With r2SCAN+D3(BJ), we obtain for a Bi-for-Zr substitution in ordered Zr0.5Ti0.5Se2 in P2/m, #10 (1 in 4) an energy of substitution of 4.36 eV. Calculations on a W-for-Cr substitution in V4CrMn3 in P4/mmm, #123 (1 in 4) with PBEsol yield an energy of substitution of 0.56 eV.